PBEsol run on LiCaAs [P4/nmm, No. 129], neutral Li on the Ca site, 24-atom cell, μ_i = μ_i(pure element) finished: energy of formation = 1.65 eV
PBEsol run on YScInN3 [C2, No. 5] finished: calculated max. energy gap near E_F = 1.453 eV, calculated E_gap (HOMO-LUMO) = 1.453 eV
r²SCAN+D3(BJ) run on tin sesquiselenide [R-3m, No. 166] finished: unit-cell edge length a = 3.988 Å, cell length c = 28.29 Å
rVV10 run on MoOBr4 [I4], F substituting for O, 1 in 5 finished: ΔE_sub = -0.50 eV
vdW-DF3-opt2 run on MoIr, (110)-oriented film, ≈10-Å-thick layer, film plane {100} in the underlying cubic frame finished: work function = 4.92 eV
r2SCAN run on AuIn2SnBi (11-20) surface [P3m1, No. 156], thickness t = 9.0 Å (remark: doubtful) finished: D(E) averaged from about 0.2 eV below to about 0.2 eV above E_F = 0.372 states/eV per atom
HISS run on Hf2ZrTiN4 [R-3m, No. 166], W atom occupying a Hf lattice site, on 1 of 8 sublattice sites finished: D(E) averaged from about 0.4 eV below to about 0.4 eV above E_F = 0.270 states/eV per atom
HISS run on KFeSSe [P2], neutral Se vacancy, 32-atom cell finished: calculated max. energy gap near E_F = 2.492 eV, calculated E_gap (HOMO-LUMO) = 2.492 eV, total magnetic moment per cell = 0.000 μ_B, maximum local spin moment = 3.773 μ_B
HSE06 run on SrLaSi3 [Cmcm, No. 63], neutral Si self-interstitial, 30-atom cell, μ_i = μ_i(pure element) (remark: doubtful: it includes the strain energy of another functional's geometry) finished: energy of formation = 2.58 eV
PBEsol run on Mn2CrGeN [I4/mcm, No. 140] (remark: doubtful) finished: lowest q = 0 optical phonon frequency ν_opt (minus sign if imaginary) = 155.2 cm^-1
PBEsol run on BaZrO3 [Imma], Bi substituting for Zr, 1 in 8 (remark: doubtful) finished: total magnetic moment per cell = 0.110 μ_B, maximum local spin moment = 0.018 μ_B
PBEsol run on Fe3Ir [R-3m, No. 166] finished: lowest q = 0 optical phonon frequency ν_opt (minus sign if imaginary) = 111.7 cm^-1
AM05 run on Ti2CuH2 [I4/mmm, No. 139], Ni atom occupying a Cu lattice site, on 1 of 5 sublattice sites (remark: doubtful: it includes the strain energy of another functional's geometry) finished: ΔE_sub = -0.39 eV
rVV10 run on InGa3TeSe3 [Cm], sheet, 1 layer finished: calculated E_g = 0.83 eV
SevenNet-l3i5 (machine-learned potential) run on ZrCuGa [P-6m2], neutral Zr vacancy (site 1 of 2), 36-atom cell, from the pure elements finished: energy of formation = 2.15 eV
GAM run on Rh3Pd (1 1 0) surface [P4/mmm, No. 123], thickness t = 3.8 Å (remark: doubtful: it includes the strain energy of another functional's geometry) finished: surface energy σ = 2.01 J m⁻²